When a C atom (bonded to 3 H and Si; C-Si 1.88 Å) of intact adsorbed SiMe2(NMe2)2 on pristine (0001) facet of α-phase Al₂O₃ (θ = 0.73 nm⁻²) is calculated with PBEsol ΔSCF on r2SCAN+rVV10 geometries (remark: not checked against measurements; at best metastable, as a reacted form is lower), the carbon 1s core-level shift (CLS) vs. the C atom with 3 H and one Si as nearest neighbours in the free SiMe2(NMe2)2 molecule is 0.78 eV.